crystal & space group & case & theory & ΔE$_f$ [eV atom⁻¹] \\
\hline
NbVRu$_3$Ge$_2$ & R3m, No. 160 & superlattice with 2/2 periodicity & PET-OMat-S (machine-learned potential) & -0.3 \\